First-principles data

When Cl2 on W(110) precovered with 0.5 ML O in threefold hollow sites, (2×1) cell (coverage 0.88 per nm², reacted: split into 2 × Cl (on W), 1 Cl-Cl bond opened) is calculated with vdW-DF2 (remark: not checked against measurements), the adsorption energy with surface reaction, referenced to the gas-phase molecule (exothermic negative) is -4.21 eV. When an O atom (bonded to 3 Zn; to 4 Zn without the defect; 2.60 Å from the defect) at interstitial H (charge +1; as a hydroxyl; nearest metals Zn at 2.3 Å, Zn at 2.4 Å, Zn at 2.4 Å, Zn at 2.5 Å and Zn at 2.9 Å) in a-In-Zn-O (cation ratio In:Zn = 1:5) is calculated with DFT (r2SCAN) (remark: such values missed their lab check; a learned potential made the glass; includes a lasting rearrangement of the glass), the oxygen-17 quadrupolar coupling C_Q is -2.50 MHz and the quadrupolar asymmetry parameter ηQ is 0.59. When the reaction AlI* + H* → Al* + HI* on Mo(111) is calculated with RPBE//rev-vdW-DF2 (remark: only an estimate, as no saddle converged), the activation energy relative to the separately adsorbed reactants is 2.35 eV. When a surface Hf atom (bonded to 5 F and 3 O; 1.8 Å below the surface's top heavy atom; one of 3 alike) of fluorinated m-HfO2(-111) at a coverage of 18.3 F atoms nm⁻² is calculated with r²SCAN ΔSCF on r²SCAN+rVV10 geometries (remark: its lab check passed, but had no case like this; the surface is metastable, as it has a lower form; less sure for a transition metal in a compound), the Hf 4f7/2 CLS relative to the substrate component is 0.79 eV, the Hf 4f7/2 initial-state shift vs. the substrate line is 0.33 eV and the Hf 4f7/2 core-level shift from the substrate line (final-state part only) is 0.46 eV. We ran ωB97X-D3(BJ) on gaseous AuMe(C2H4)⁺ (doublet, cation of: (ethylene)(methyl)gold) and found that its vibrational zero-point energy is 2.391 eV. When a Cl atom (bonded to Si, and to Ir of the surface) of intact adsorbed SiMe3Cl on bare Ir(111) (coverage 0.98 per nm²) is calculated with r²SCAN ΔSCF on r²SCAN+rVV10 geometries (remark: its lab check passed, but had no case like this; at best metastable, as a reacted form is lower), the Cl 2p3/2 XPS peak position on a Fermi-referenced binding-energy scale calibrated with one measured line is 199.26 eV. We ran RPBE//rev-vdW-DF2 on the reaction Ru(dmpd)2(g) + 3 H2(g) → Ru(s) + 7 C2H4(g) (dmpd: 2,4-dimethylpentadienyl) (remark: this method missed its lab check, putting depositions too far uphill) and found that its electronic energy of reaction is 0.75 eV, its Gibbs reaction energy at 200 °C, all gases at 1 bar each is -2.16 eV, its Gibbs reaction energy at 300 °C, all gases at 1 bar each is -2.79 eV and its Gibbs reaction energy at 400 °C, all gases at 1 bar each is -3.39 eV. When an O atom (bonded to 2 Ga and 1 Zn; 2.65 Å from the defect) at an O vacancy (charge 0; the missing O was bonded to 2 In and 1 Ga; nearest metals Ga at 1.5 Å, In at 1.8 Å, In at 2.4 Å, Zn at 3.2 Å and Zn at 3.2 Å) in melt-quenched amorphous InGaZnO4 (quench rate 3 K/ps) is calculated with DFT (r2SCAN) (remark: such values missed their lab check; a learned potential made the glass), the oxygen-17 quadrupolar coupling C_Q is 5.12 MHz and the quadrupolar asymmetry parameter ηQ is 0.27. When gaseous ZrI3 (name: zirconium triiodide) is calculated with CCSD(T)//ωB97X-D3(BJ) (remark: not checked against measurements; a ground state's spin is unsure), the adiabatic EA is 1.76 eV. When the argon–lanthanum neutral-atom pair in isolation (lowest state found, referenced to the free atoms) is calculated with scalar-relativistic ωB97M-V (remark: not checked against measurements), the potential energy of interaction with the atoms 2 Å apart is 5.525 eV, the potential energy of interaction with the atoms 2.2 Å apart is 2.737 eV, the potential energy of interaction with the atoms 2.4 Å apart is 1.294 eV, the potential energy of interaction with the atoms 2.6 Å apart is 0.589 eV, the potential energy of interaction with the atoms 2.8 Å apart is 0.276 eV and the potential energy of interaction with the atoms 3 Å apart is 0.144 eV. When gaseous [Zn(vinyl)2]2 is calculated with PBE0-D3(BJ), the d_min(Zn-C), central atom to ligand is 1.919 Å, the longest center-to-ligand Zn-C distance is 1.953 Å, the IAO net atomic charge on the central zinc atom is 1.24 e, the Bader partial charge on the Zn centre is 0.88 e and the M···M distance (M = central atom) is 3.006 Å. When the gas-phase ion-pair formation e⁻ + In(allyl) → In⁺ + allyl⁻ + e⁻ is calculated with PBE0-D3(BJ)//ωB97X-D3(BJ) (remark: not checked against measurements; a structure keeps a stray imaginary mode), the thermochemical threshold at 0 K is 7.27 eV.